DFT results

* non-crystalline InGaZnO4, O atom (bonded to 3 In and 1 Ga; to 2 In and 1 Ga without the defect; 3.71 Å from the defect) at an O vacancy holding two H (charge 0; as one H on metal and a hydroxyl; the missing O was bonded to 3 In; nearest metals In at 2.0 Å, In at 2.1 Å, In at 2.3 Å, Zn at 3.0 Å and Zn at 3.2 Å): HSE06 on r²SCAN geometries (remark: such values missed their lab check; a learned potential made the glass; it may ionize in a larger cell; includes a lasting rearrangement of the glass) quadrupole coupling C_Q of ¹⁷O -3.78 MHz
* amorphous In-Ga-Zn oxide (In:Ga:Zn = 4:1:1), O atom (bonded to 4 In at 2.13 to 2.33 Å), defect-free, quenched sample 4: DFT-r2SCAN (remark: such values missed their lab check; a learned potential made the glass) quadrupole coupling C_Q of ¹⁷O 2.11 MHz, field-gradient asymmetry η 0.77
* a-InGaZnO (In:Ga:Zn = 5:1:6), O atom (bonded to 1 In and 2 Zn; 2.98 Å from the defect) at interstitial H (charge +1; as a hydroxyl; nearest metals Zn at 2.4 Å, Zn at 2.5 Å, In at 2.5 Å, Zn at 2.5 Å and Ga at 2.6 Å): HSE06 on r²SCAN geometries (remark: such values missed their lab check; a learned potential made the glass; the sign means little, as η is near 1) quadrupole coupling C_Q of ¹⁷O -2.27 MHz
* indium gallium oxide (amorphous, 1 In per 1 Ga), O atom (bonded to 2 In and 1 Ga; 2.89 Å from the defect) at interstitial H (charge -1; as H on metal; nearest metals In at 1.7 Å, In at 2.0 Å, Ga at 3.2 Å, Ga at 3.5 Å and In at 3.5 Å): HSE06 on r²SCAN geometries (remark: such values missed their lab check; a learned potential made the glass; usually not the lowest form at this charge; includes a lasting rearrangement of the glass) quadrupole coupling C_Q of ¹⁷O 3.34 MHz
* amorphous In-Ga-Zn oxide (In:Ga:Zn = 2:1:1), O atom (bonded to 2 In and 2 Ga; to 2 In and 1 Ga without the defect; 3.00 Å from the defect) at an O vacancy holding one H (charge -1; as H on metal; the missing O was bonded to 2 Ga and 1 Zn; nearest metals Ga at 1.7 Å, Ga at 1.9 Å, Zn at 2.4 Å, Ga at 2.6 Å and Ga at 3.7 Å): DFT-r2SCAN (remark: such values missed their lab check; a learned potential made the glass; the structure isn't a minimum in HSE06; metals trap two of the electrons, and in HSE06 such forms are almost never as stable as charge +1) quadrupole coupling C_Q of ¹⁷O 4.71 MHz, field-gradient asymmetry η 0.20